Simulation summary

MACE-MPA-0 (machine-learned potential) predicts that In2GeO in #166 (remark: without LO-TO splitting) has a highest zone-center phonon frequency of 483 cm⁻¹.
MACE-MPA-0 (machine-learned potential) gives Ca3Al2Te6 in #146 (remark: without LO-TO splitting) a highest zone-center phonon frequency of 319 cm⁻¹.
PET-OMat-S (machine-learned potential) gives NiAlO3 in #148 (remark: without LO-TO splitting) a highest zone-center phonon frequency of 640 cm⁻¹.
DFT-r2SCAN predicts that Cd2MnS3 in P63mc (+2% biaxial strain in the (11-20) plane) (remark: not the ground state; without LO-TO splitting) has a highest zone-center phonon frequency of 317 cm⁻¹.